DFT results

crystal & functional & depth of the first electron [eV] & optical depth of the first electron [eV] & binding energy [eV] \\
\hline
vacancy on a threefold site with two neighboring tin atoms in polar HfO$_{2}$ at a relative chemical potential Δμ(O) of −4 eV & VASP (PBEsol, Makov-Payne) & 2.64 & 3.83 & 0.423 \\